DFT results

With transition-state theory on HSE06-D3(BJ)//r2SCAN+rVV10, we obtain for the reaction [C4H12NSi]* + Mo(PhEt)2 → [C4H12NSi]Mo(PhEt)* + PhEt (Mo(PhEt)2 = bis(ethylbenzene)molybdenum) at a full inhibitor layer of bis(dimethylamino)dimethylsilane (bound by SiMe2(NMe2)2 + H* → SiC4H12N* + C2H7N; 2.1 per nm²), less one molecule per cell, on OH-terminated amorphous SiO2 (4.1 OH nm⁻²) (1.45 nm² cell, gas at 10 Pa) (remark: not checked against measurements; a lower path may exist; from a constrained structure, not a true saddle; one patch of a glass that a learned potential made; the reference layer relaxed to a lower form; the slab has a lower form; with estimated vibrations) a log10 of the rate constant from the adsorbed state in s⁻¹ at 250 °C of -14.3.
Calculations on the reaction Ru(tmm)(CO)3 → Ru(tmm)(CO)2* + CO* (Ru(tmm)(CO)3 = tricarbonyl(trimethylenemethane)ruthenium) at a full inhibitor layer of pivalic acid (bound by tBuCOOH → C5H9O2* + ½ H2; 3.8 per nm²), less one molecule per cell, on bare Ru(0001) surface (1.57 nm² cell, gas at 10 Pa) with transition-state theory on optB88-vdW//r2SCAN+rVV10 (remark: not checked against measurements; from a constrained structure, not a true saddle; the inhibitors move aside, over an unknown barrier; the rate leaves out the wait in a deeper state, so may be far too fast; the top may be a constrained point on the way into the layer; with estimated vibrations) yield a log10 of the rate constant from the adsorbed state in s⁻¹ at 250 °C of 5.2.
With transition-state theory on rev-vdW-DF2//r2SCAN+rVV10, we obtain for the reaction RuO4 → RuO4* (in which the surface's Si-N bond parts) at a full inhibitor layer of acetic acid (bound by AcOH + NH2* → C2H3O2* + NH3; 4.3 per nm²), less one molecule per cell, on amorphous Si3N4 with surface densities of 4.3 NH2 and 4.3 NH per nm² (1.16 nm² cell, gas at 10 Pa) (remark: not checked against measurements; an upper limit; from a constrained structure, not a true saddle; its edge-sharing tetrahedra may be unusually reactive; one patch of a glass that a learned potential made; other bonds change too; the slab has a lower form; the true top may be higher; with estimated vibrations) a log10 of the rate constant from the adsorbed state in s⁻¹ at 250 °C of -6.0.
With transition-state theory on optB88-vdW//r2SCAN+rVV10, we obtain for the reaction Mo(MeCp)(CO)2(NO) → Mo(MeCp)(CO)(NO)* + CO (Mo(MeCp)(CO)2(NO) = dicarbonyl(methylcyclopentadienyl)(nitrosyl)molybdenum) at a full inhibitor layer of acetylacetone (enol) (bound by Hacac + OH* → C5H7O2* + H2O; 3.6 per nm²), less one molecule per cell, on OH-terminated amorphous Al2O3 (7.2 OH nm⁻²) (1.11 nm² cell, gas at 10 Pa) (remark: not checked against measurements; one patch of a glass that a learned potential made; the slab has a lower form; with estimated vibrations) a log10 of the rate constant from the adsorbed state in s⁻¹ at 250 °C of -8.3.
Calculations on the reaction O-H* + Hf(MeCp)2Me(OMe) → O-Hf(MeCp)2(OMe)* + CH4 (Hf(MeCp)2Me(OMe) = methoxo(methyl)bis(methylcyclopentadienyl)hafnium) at a full inhibitor layer of aniline (bound by aniline + OH* → C6H6N* + H2O; 4.2 per nm²) on OH-terminated amorphous HfO2 (6.7 OH nm⁻²) (1.19 nm² cell, gas at 10 Pa) with transition-state theory on ωB97M-V//r2SCAN+rVV10 (remark: not checked against measurements; a surface atom is drawn up, over an unknown barrier; from a constrained structure, not a true saddle; one patch of a glass that a learned potential made; with estimated vibrations) yield a log10 of the rate constant from the adsorbed state in s⁻¹ at 250 °C of -27.5.
Calculations on the reaction [C4H12NSi]* + Zr(NMe2)4 → NMe2* + [C4H12NSi]Zr(NMe2)3* (Zr(NMe2)4 = tetrakis(dimethylamido)zirconium) at a full inhibitor layer of bis(dimethylamino)dimethylsilane (bound by SiMe2(NMe2)2 → SiC4H12N* + C2H6N*; 1.3 per nm²) on bare W(110) surface (1.48 nm² cell, gas at 10 Pa) with transition-state theory on optB88-vdW//r2SCAN+rVV10 (remark: not checked against measurements; from a constrained structure, not a true saddle; with estimated vibrations) yield a log10 of the rate constant from the adsorbed state in s⁻¹ at 250 °C of -20.6.